Simulation summary

Formula  System  Method  Remark  Energy of mixing from Ga2TeSe and Ga2TeS as such sheets [meV/atom]
Ga6Te3SeS2  2D sheet  MACE-MPA-0 (machine-learned potential)  -  -0.747
Ga6Te3Se2S  2D sheet  PBE  doubtful: the cell and its end members may not have kept one structure  -1.741